Computed values

GeIrY2 [P2_1/m, no. 11]; PET-OMAD-S (machine-learned potential); volume 22 Å³ per atom
Rh2In5 [C2/m]; BEEF-vdW; density of electronic states g(E) within roughly 0.2 eV on either side of the Fermi level 0.312 states/eV per atom
Ca3Sr7 [P-1, no. 2]; optB88-vdW (remark: doubtful: it includes the strain energy of another functional's geometry); E_form 0.0 eV/atom
Pt4SrY4 [C2/m, no. 12]; DFT (r2SCAN); E_form -1.2 eV/atom
CdMg4O6Zn [Cm, no. 8]; DFT (r2SCAN); theoretical max. energy gap near EF 2.417 eV; theoretical ε(lowest unoccupied) − ε(highest occupied) 2.417 eV
Au3CsRb2Sb2 [R-3m, no. 166]; PET-OMat-S (machine-learned potential); isotropic shear modulus μ (Hill approximation) 5.72 GPa; polycrystalline Young's modulus (Hill) 15.20 GPa; C11 22.06 GPa; C12 7.20 GPa; C13 11.74 GPa; C33 33.90 GPa
AgAuIn4 [P4/mmm, no. 123]; hybrid DFT (HSE06); density of electronic states g(E) within roughly 0.4 eV on either side of the Fermi level 0.294 states/eV per atom
Al4Ir2NiPt [P4mm, no. 99], (110) slab, 4.2 Å thick; r2SCAN+rVV10; E_vac − EF 5.0 eV